First-principles data

According to MACE-MPA-0 (machine-learned potential), YScSi3N4O3 (#35) (remark: doubtful: the cell and its end members may not have kept one structure) has a mixing enthalpy with respect to P-421m Y2Si3N4O3 and P-421m Sc2Si3N4O3 of 0.187 meV/atom.